Calculated properties

Q: What does PBEsol give for ZnPt₂Fe (P4/mmm)?
A: The lowest zone-centre optic mode frequency (negative when imaginary) is 82.05 cm^-1.

Q: What does r²SCAN give for a neutral Fr interstitial in FrAt (Pm-3m) (32-atom cell)?
A: The largest displacement of a host atom is 1.117 Å.

Task: estimate the PBEsol result for the (10-11) surface of TiPt2Al4 (R-3m) (10.9 Å film).
Answer: total magnetic moment per atom 0.0 μ_B/atom

Q: What does r²SCAN give for the (100) surface of LaRuCoB2 (I-4m2) (9.4 Å film)?
A: The specific surface energy is 2.2 J m-2.

Task: estimate the PBEsol+DMFT result for a neutral vacant Ni site (site 2 of 3) in Ni₅Ba₆O₁₅ (R32) (26-atom cell).
Answer: largest screened d-shell local moment in the paramagnetic phase 0.049 μB and highest instantaneous on-site magnetic moment of the d electrons 1.148 μB

Task: estimate the r²SCAN result for a Sb dopant on a Sn site (site 1 of 2) in Sn₂ReMoS₈ (P1) (1 in 6) (remark: doubtful: it includes the strain energy of another functional's geometry).
Answer: substitutional energy 0.6 eV

Task: estimate the PBE0 result for a Sn dopant on a Sb site in Cd₂YSbO₆ (R3) (1 in 4) (remark: doubtful: the cell isn't fully relaxed).
Answer: calculated widest band gap in the vicinity of the Fermi level 3.245 eV, calculated gap between the highest occupied and lowest unoccupied levels 0.000 eV, net spin magnetisation per cell 1 μB and maximum local spin moment 0.199 μB

Q: What does PBEsol give for a neutral Ga-on-Si antisite in GaPtSi (P4/nmm) (24-atom cell, from the pure elements)?
A: The defect formation enthalpy ΔH_f is 0.0 eV.

Task: estimate the HSEsol result for Ta substituting for Nb (next to 12 Al) in Ti3Nb3Al10 (Cmmm) (1 in 6).
Answer: density of electronic states g(E) within roughly 0.4 eV on either side of the Fermi level 0.349 states/eV per atom

Q: What does PBEsol give for TiMo2Al2 (P4/mbm)?
A: The lowest zone-centre optic mode frequency (negative when imaginary) is 42.74 cm^-1.

Task: estimate the LDA result for AgScSe₂ (P2₁2₁2₁).
Answer: calculated smallest direct gap 0.440 eV

Task: estimate the WC result for NiBa₃O₄ (R3̄c).
Answer: maximum local spin moment 1.246 μB